Computed values

Formula, Space group, Case, Method, Result
ordered Sn0.5Ge0.5O2, -, "(100) slab, ~10 Å thick ({110} of the parent tetragonal lattice)", GGA-PBEsol, lattice parameter a 3.061 Å; b lattice parameter 6.562 Å; average nearest-neighbor distance 1.913 Å; thickness between the outermost atoms 9.148 Å
ordered Zr0.5Ti0.5Si, "P2_1/m, monoclinic", -, GGA-PBE, lattice parameter a 5.181 Å; b lattice parameter 3.725 Å; lattice constant c 6.808 Å; theoretical density 4.937 g cm⁻³; average nearest-neighbor distance 2.551 Å; lattice parameter β (conventional cell) 91.14 °